Computed values

PBEsol predicts that Cu4GeHgZr4 [Cmmm, No. 65] (+1% biaxial strain parallel to (010), zero out-of-plane strain) has a mean distance to the nearest neighbour of 2.620 Å, a shortest distance from Zr to its first shell of neighbours of 2.770 Å and a longest distance from Zr to its first shell of neighbours of 3.262 Å.
PBE gives As2CoMnSb2 [Pm, No. 6] (+3.6% shear deformation between [010] and [001]) a mean distance to the nearest neighbour of 2.437 Å, a shortest distance from Co to its first shell of neighbours of 2.356 Å and a longest distance from Co to its first shell of neighbours of 2.592 Å.
PBE+D3(BJ) gives BrHg2P [R3m, No. 160] (+3% biaxial strain parallel to (0001), zero out-of-plane strain) a mean distance to the nearest neighbour of 2.606 Å, a shortest distance from P to its first shell of neighbours of 2.443 Å and a longest distance from P to its first shell of neighbours of 2.580 Å.
PBE gives TiSi [Cmmm] (+2% biaxial strain in the (001) plane, other dimensions held) a mean distance to the nearest neighbour of 2.665 Å, a shortest distance from Ti to its first shell of neighbours of 2.665 Å and a longest distance from Ti to its first shell of neighbours of 2.861 Å.
PBE gives TiRuO4 [Cmmm] (+3% biaxial strain in the (100) plane, other dimensions held) a mean distance to the nearest neighbour of 2.002 Å, a shortest distance from O to its first shell of neighbours of 1.978 Å and a longest distance from O to its first shell of neighbours of 2.096 Å.
r²SCAN predicts that Al2BiLaO6 [I-42m, No. 121] (uniaxial ε_[100] = +1.5%, ε⊥ = 0) has a mean distance to the nearest neighbour of 2.026 Å, a shortest distance from La to its first shell of neighbours of 2.518 Å and a longest distance from La to its first shell of neighbours of 2.877 Å.
PBEsol predicts that CrF3Tl [P4/mmm, No. 123] (keeping the KCrF3 lattice) has a mean distance to the nearest neighbour of 2.232 Å and a mean distance from the Tl site to its 12 nearest neighbours of 2.915 Å.
PBE predicts that Al2O5Sn [P-1, No. 2] (+1.6% biaxial strain parallel to (001), zero out-of-plane strain) has a mean distance to the nearest neighbour of 1.913 Å, a shortest distance from O to its first shell of neighbours of 1.873 Å and a longest distance from O to its first shell of neighbours of 2.052 Å.
PBEsol gives an atomically thin sheet of CdCl6Ni2 a mean distance to the nearest neighbour of 2.388 Å, a height between the outermost atoms of 2.832 Å, a lattice constant a of 3.519 Å, a lattice constant b of 18.61 Å and a mean distance from the Cd site to its 6 nearest neighbours of 2.600 Å.
PBE predicts that B3Ga2N4P [Imm2, No. 44] (keeping the Al2B3N4P lattice) has a mean distance to the nearest neighbour of 1.755 Å and a mean distance from the Ga site to its 4 nearest neighbours of 1.896 Å.
PBEsol gives CsMgBr3 (cesium magnesium bromide) [P63/mmc, No. 194] (keeping the CsCdBr3 lattice) a mean distance to the nearest neighbour of 2.909 Å and a mean distance from the Mg site to its 6 nearest neighbours of 2.684 Å.
PBEsol predicts that GaAl5Sb3As3 [Pm] (+1.5% uniaxial strain along [001], other dimensions held) has a mean distance to the nearest neighbour of 2.541 Å, a shortest distance from Ga to its first shell of neighbours of 2.517 Å and a longest distance from Ga to its first shell of neighbours of 2.637 Å.
PBE gives Co3Cu3Ni2 [P-6m2, No. 187] (keeping the Ni2Cu3Al3 lattice) a mean distance to the nearest neighbour of 2.378 Å and a mean distance from the Co site to its first shell of neighbours of 2.574 Å.
PBE+D3(BJ) predicts that CdSnO2 [I4mm] (on the lattice of MgSnO2) has a mean distance to the nearest neighbour of 2.142 Å and a mean distance from the Cd site to its 4 nearest neighbours of 2.247 Å.
r²SCAN predicts that Si5Sn [P3m1, No. 156] (+2.4% biaxial strain parallel to (0001), zero out-of-plane strain) has a mean distance to the nearest neighbour of 2.412 Å, a shortest distance from Si to its first shell of neighbours of 2.358 Å and a longest distance from Si to its first shell of neighbours of 2.621 Å.
PBEsol gives a sheet of HfZrSnSe6 (+3% biaxial strain in its plane) a mean distance to the nearest neighbour of 2.662 Å, a height between the outermost atoms of 3.283 Å, a shortest distance from Se to its first shell of neighbours of 2.617 Å and a longest distance from Se to its first shell of neighbours of 2.839 Å.
PBEsol gives AuBiS2 [P3m1, No. 156] a mean distance to the nearest neighbour of 2.575 Å, a lattice constant c of 6.920 Å and a mean distance from the S site to its first shell of neighbours of 2.615 Å.
r²SCAN gives Ti2IrNiSi2 [Pmn21] (+3% biaxial strain in the (100) plane, other dimensions held) a mean distance to the nearest neighbour of 2.479 Å, a shortest distance from Ir to its first shell of neighbours of 2.380 Å and a longest distance from Ir to its first shell of neighbours of 2.446 Å.
r²SCAN predicts that SnS [Fm-3m] (on the lattice of SnSe) has a mean distance to the nearest neighbour of 3.008 Å and a mean distance from the S site to its 6 nearest neighbours of 3.008 Å.
PBE gives BaBPF10 [P-62m] (+1.5% biaxial strain in the (0001) plane, other dimensions held) a mean distance to the nearest neighbour of 1.637 Å, a shortest distance from Ba to its first shell of neighbours of 2.696 Å and a longest distance from Ba to its first shell of neighbours of 3.075 Å.
PBEsol predicts that LaInO3 [R-3c] (+2% uniaxial strain along [0001], other dimensions held) has a mean distance to the nearest neighbour of 2.193 Å, a shortest distance from O to its first shell of neighbours of 2.162 Å and a longest distance from O to its first shell of neighbours of 2.319 Å.
PBE gives C3CrMoTa [P3m1, No. 156] (+2% biaxial strain parallel to (0001), zero out-of-plane strain) a mean distance to the nearest neighbour of 2.175 Å, a shortest distance from Mo to its first shell of neighbours of 2.208 Å and a longest distance from Mo to its first shell of neighbours of 2.226 Å.
PBE gives NbRuNiSi2 [I-4m2] (on the lattice of ZrRuNiSi2) a mean distance to the nearest neighbour of 2.456 Å and a mean distance from the Nb site to its 16 nearest neighbours of 3.050 Å.
PBEsol predicts that O8TiV3 [C2/m, No. 12] (+2.25% shear deformation between [100] and [010]) has a mean distance to the nearest neighbour of 1.899 Å, a shortest distance from O to its first shell of neighbours of 1.885 Å and a longest distance from O to its first shell of neighbours of 1.965 Å.